DFT results

1. α-cristobalite SiO2(101) with 4.9 single silanols per nm², band of the Si-O stretch of OH bonded to Si (mixed with the motion of the slab's own bonds; the higher in wavenumber of 2 such; 2 modes per cell) at the reacting site before the step O-HfCl3* + glycol → O-HfCl2(OCH2CH2OH)* + HCl (earlier: HfCl4 binds at O-H and loses Cl as HCl), 1.6 nm² cell: r2SCAN+rVV10 (remark: such values missed their lab check in r2SCAN+rVV10) intensity-weighted average harmonic wavenumber 983 1/cm, harmonic frequency with H replaced by D 960 1/cm
2. HfO2 in Pca21, C on O's site next to Mg on Hf's site, charge +4, at a 4-fold site of O, C1 symmetry, local vibrational mode: the highest of 4, mainly a stretch of O-C: DFT (r2SCAN) (remark: its lab check passed, but had no case like this) vibrational frequency in the harmonic approximation 1488 1/cm, ω_harm (¹²C → ¹³C at the defect's C) 1447 1/cm, harmonic frequency ω with an O atom 1.27 Å away from the defect's C labeled as ¹⁸O instead of ¹⁶O 1470 1/cm
3. Si(100)-(2×1), with one NH2 and one H on each dimer, and every NH2 on the same side of the row, band of the antisymmetric C-H stretch of CH3 bonded to N (the lower in wavenumber of 2 such; 3 modes per cell) at the reacting site after the step N-H* + Hf(NEtMe)4 → N-Hf(NEtMe)3* + HNEtMe, 1.2 nm² cell: DFT-PBEsol (remark: the product may have lower forms) intensity-weighted average harmonic wavenumber 2900 1/cm
4. amorphous InGaZnO4 slab bearing 6.9 OH per square nanometer of surface, band of the Si-O stretch of O bonded to Ga and Si (mixed with the Ga-O stretch of O bonded to Ga and Si; one mode per cell) at the reacting site after the step O-H* + SiH3(NiPr2) → O-SiH3* + HNiPr2, supercell cross-section 1.2 nm²: rev-vdW-DF2 (remark: such values missed their lab check in r2SCAN+rVV10; one small patch, and a learned potential made the glass; the product may have lower forms) vibrational frequency in the harmonic approximation 968 1/cm
5. Ru(0001), with a quarter layer of O in hcp hollows (2×2), band of the bend of CH bonded to two C and Pt (the 2nd highest in wavenumber of 5 such; one mode per cell) at the reacting site after the step Pt(MeCp)Me3 → C9H15Pt* + H* (Pt(MeCp)Me3 dissociates at a C-H bond of the ring's methyl), 1.0 nm² cell: DFT-PBEsol (remark: such values missed their lab check in r2SCAN+rVV10; the product may have lower forms) vibrational frequency in the harmonic approximation 1191 1/cm